DFT results

With DFT-r2SCAN, we obtain for an O atom (bonded to 1 Ga and 2 Zn; to 1 In, 1 Ga and 2 Zn without the defect; 2.40 Å from the defect) at an O vacancy (charge +2; the missing O was bonded to 2 Ga and 1 Zn; nearest metals Ga at 2.2 Å, Zn at 2.3 Å, Ga at 2.6 Å, Zn at 3.0 Å and Ga at 3.3 Å) in low-density a-InGaZnO4 (ρ = 5.24 g/cm³) (remark: such values missed their lab check; a learned potential made the glass; the structure isn't a minimum in HSE06; includes a lasting rearrangement of the glass) a ¹⁷O quadrupole coupling constant (C_Q) of 5.57 MHz and an asymmetry parameter of the nuclear quadrupole interaction of 0.45.